First-principles data

compound & symmetry & functional & remark & largest site-resolved magnetic moment [μ_B] & J_s [T] & Fermi-level spin polarization magnitude [%] & min(E_non-FM) − E_FM [meV per magnetic atom] \\
\hline
tetragonal LiMnSb & No. 129 & r²SCAN+rVV10 & - & 4.24 & 0.00 & 0.0 & -183 \\
tetragonal CaCoAsF & No. 129 & r2SCAN & the magnetic order is undecided & 0.54 & 0.09 & 35 & 0.0 \\